Computed values

Pt3Co2Si10 [I4/mmm] by PET-MAD-S 1.6 (machine-learned potential) → average volume per atom 15 A^3/atom
ilmenite-type SnMgO3 by DFT-LDA → average volume per atom 11 A^3/atom